{"compound": "α-quartz silica", "space_group": "P3221", "method": "PBEsol", "energy relative to the Ima2 structure [meV/atom]": -2.81}
{"compound": "calcium indium oxide Ca2In2O5", "space_group": "I4/mmm", "method": "PBE", "remark": "doubtful: it includes the strain energy of another functional's geometry", "energy relative to the Ima2 structure [meV/atom]": 440.5}